First-principles data

Crystal	Case	Theory	Remark	Result
H-passivated Si0.5Ge0.5(100)-2×1 surface with one H atom per dimer atom	band of the Ge-H stretch of GeH bonded to two Ge and Si (one mode per cell) at the reacting site before the step Si-H* + Hf(NMe2)4 → Si-Hf(NMe2)3* + HNMe2, cell area 1.2 nm²	r2SCAN+rVV10	one random arrangement of the alloy	mean length of the stretching bonds 1.541 Å; Cartesian force constant between the bond's two atoms (along the bond) 15.0 eV/Å²
β-Si3N4(0001) surface terminated with 6.0 NH2 and 6.0 NH per nm²	band of the C-H stretch of CH2 bonded to C and N (the higher in wavenumber of 2 such; 2 modes per cell) at the reacting site after the step N-H* + Hf(NEtMe)4 → N-Hf(NEtMe)3* + HNEtMe, cell area 1.5 nm²	r2SCAN+rVV10	the product may have lower forms	mean length of the stretching bonds 1.094 Å; Cartesian force constant between the bond's two atoms (along the bond) 28.7 eV/Å²
Si(001)-(2×1) surface covered with adsorbed hydrogen	band of the Ge-H stretch of GeH bonded to Ge and two Si (2 modes per cell) at the reacting site before the step BH3(g) + H* → BH2* + H2(g) (at a surface Ge atom next to Ge), cell area 2.4 nm²	GGA-PBEsol	-	mean length of the stretching bonds 1.546 Å
AlN(10-10) surface with each top-layer Al capped by one NH2 and each top-layer N by one H	band of the antisymmetric C-H stretch of CH3 bonded to N (the higher in wavenumber of 2 such; 3 modes per cell) at the reacting site after the step N-H* + Hf(NMe2)4 → N-Hf(NMe2)3* + HNMe2, cell area 0.9 nm²	rev-vdW-DF2	the product may have lower forms	mean length of the stretching bonds 1.105 Å
amorphous Al2O3 surface with 7.2 OH groups per nm²	band of the O-H stretch of OH bonded to two Al (the highest in wavenumber of 3 such; one mode per cell), cell area 1.1 nm²	r2SCAN+rVV10	one small patch, and a learned potential made the glass	mean length of the stretching bonds 0.957 Å; Cartesian force constant between the bond's two atoms (along the bond) 51.2 eV/Å²
clean Si0.25Ge0.75(001)-2×1	band of the Si-Si stretch of SiH3 bonded to Si (mixed with the motion of the slab's own bonds; one mode per cell) at the reacting site after the step SiH4(g) → SiH3* + H* (at the two atoms of one dimer (bare Si and bare Si)), 2.5 nm² cell	GGA-PBEsol	the product may have lower forms	mean length of the stretching bonds 2.337 Å
Ge(110) surface with all other sites capped by H	band of the Ge-H stretch of GeH bonded to three Ge (mixed with the Si-H stretch of SiH bonded to Ge; one mode per cell) at the reacting site after the step SiH3* → SiH* + H2(g) (at two bonded surface atoms (Ge-SiH3 and Ge-H)), cell area 1.4 nm²	r2SCAN+rVV10	the product may have lower forms	mean length of the stretching bonds 1.537 Å; Cartesian force constant between the bond's two atoms (along the bond) 15.2 eV/Å²; share of the named motion in the band 74 %
H-terminated 4H-SiC(0001) (one H per surface Si atom)	band of the Si-H stretch of SiH bonded to three C (4 modes per cell) at the reacting site before the step Si-H* + SiMe3(NMe2) → Si-SiMe3* + HNMe2, cell area 1.0 nm²	rev-vdW-DF2	-	mean length of the stretching bonds 1.502 Å
adsorbate-free monoclinic HfO2(-111)	band of the symmetric Si-C stretch of CH3 bonded to Si (one mode per cell) at the reacting site after the step SiMe3(NMe2) → SiMe3* + NMe2*, cell area 1.3 nm²	rev-vdW-DF2	the product may have lower forms	mean length of the stretching bonds 1.877 Å
α-cristobalite SiO2(101) with 4.9 single silanols per nm²	band of the Si-O stretch of OH bonded to Hf and Si (mixed with the motion of the slab's own bonds; one mode per cell) at the reacting site before the step Hf-O-H* + SiCl4 → Hf-O-SiCl3* + HCl (earlier: HfCl4 binds at O-H and loses Cl as HCl, then H2O replaces the grafted group's Cl with OH, releasing HCl (three times)), 1.6 nm² cell	r2SCAN+rVV10	-	mean length of the stretching bonds 1.668 Å; Cartesian force constant between the bond's two atoms (along the bond) 19.9 eV/Å²; share of the named motion in the band 41 %
GaN(0001), with NH2 on three in four of the top Ga atoms and NH3 on the rest	band of the antisymmetric N-H stretch of weakly hydrogen-bonded NH2 bonded to Ga (the lower in wavenumber of 2 such; 3 modes per cell), 1.0 nm² cell	r2SCAN+rVV10	the slab has an unscreened polarization field	mean length of the stretching bonds 1.018 Å; Cartesian force constant between the bond's two atoms (along the bond) 39.5 eV/Å²; hydrogen-bond length from H to N 2.29 Å
TiN(111), with a full layer of O in the places of the next N	band of the symmetric Ti-O stretch of O bonded to three Ti (mixed with the motion of the slab's own bonds; the 2nd highest in wavenumber of 3 such; 11 modes per cell), cell area 0.9 nm²	r2SCAN+rVV10	an idealized termination	mean length of the stretching bonds 1.957 Å; Cartesian force constant between the bond's two atoms (along the bond) 3.6 eV/Å²